HSE06 + spin-orbit coupling run on Cd0.6875Mg0.3125Se0.25Te0.75/Cd0.6875Mg0.3125Te on CdTe(001) finished: conduction band offset E_c(Cd₀.₆₈₇₅Mg₀.₃₁₂₅Te) − E_c(Cd₀.₆₈₇₅Mg₀.₃₁₂₅Se₀.₂₅Te₀.₇₅) = 0.230 eV, valence band offset E_v(Cd₀.₆₈₇₅Mg₀.₃₁₂₅Se₀.₂₅Te₀.₇₅) − E_v(Cd₀.₆₈₇₅Mg₀.₃₁₂₅Te) = -0.0404 eV, calculated band gap of Cd₀.₆₈₇₅Mg₀.₃₁₂₅Se₀.₂₅Te₀.₇₅ = 1.54 eV, calculated band gap of Cd₀.₆₈₇₅Mg₀.₃₁₂₅Te = 1.73 eV
r2SCAN+rVV10 run on F-43m ZnTe(110) on Pnma SrZnO2(001) finished: work of separation W_sep = 1.17 J/m^2, minimum distance across the interface d_min = 1.96 Å, dipole-induced potential shift at the interface = 1.25 eV
r2SCAN+rVV10 with HSE06 band edges run on P-3m1 Ti2O(01-11) on P41212 MgAs4(103) (remark: this method failed a lab check: a barrier's change between two metals on one substrate) finished: n-type Schottky barrier = 0.444 eV, p-type Schottky barrier = 0.959 eV
r2SCAN+rVV10 run on cubic CdTe (110) on a hexagonal LiO (101̄2) substrate finished: work of separation W_sep = 0.701 J/m^2, minimum distance across the interface d_min = 2.27 Å, dipole-induced potential shift at the interface = 0.592 eV